Computed values

HSE06 gives Lu2MgSe4 (space group Fd-3m) a theoretical direct gap E_g^dir of 2.29 eV and a theoretical fundamental gap including spin–orbit effects of 2.12 eV. r2SCAN gives ZrGe2 (space group Fddd) a K_0 of 119 GPa. RPA, on RPBE's structures gives the (001) face of Ba-Pt-Al compound BaPt2Al (space group Pmmn) a H adsorption energy (RPA) of -0.18 eV. r2SCAN predicts that the (11-22) BaGe3SiO9 surface (space group P-6c2) has a surface energy γ of 0.93 J m-2. r2SCAN gives LiTa3O8 (lithium tantalum oxide) (space group Cmmm) a self-trapping energy E_ST of a hole of 0.40 eV, a depth of the hole polaron level of 1.54 eV and a STH level depth on oxygen of 1.54 eV. r2SCAN predicts that SrRh4Sb12 (strontium rhodium antimonide) (space group Im-3) has an average energy of a set of vacancies of 0.86 eV. r2SCAN gives the (11-1) face of Hf-Ni-Pt compound Hf2Ni6Pt (space group C2/m) (no spin) a surface energy γ of 2.32 J m-2. r2SCAN predicts that the (010) Sc3As2S surface (space group Immm) has an electron work function of 3.36 eV. HSE06 predicts that TbRhAs (terbium rhodium arsenide) (space group Pnma) (remark: 4f levels left out) has a theoretical E_g of 0.00 eV. r2SCAN gives the (110) surface of ZnNiGe2O6 (space group C2/c) a surface energy γ of 0.92 J m-2. the study of a defect (r2SCAN, against HSE06's band edges) predicts that interstitial Li in Cd5ZnO6 (space group C2/m) has a formation energy of the defect with the Fermi level at mid-gap, under growth conditions that favour it of 0.12 eV and a ΔE_f of the interstitial (E_F at mid-gap, μ of the pure element) of -1.65 eV. r2SCAN predicts that Pd5SnSi (palladium tin silicide) (space group P4/mmm) has an atomic volume of 15.7 Å³ per atom.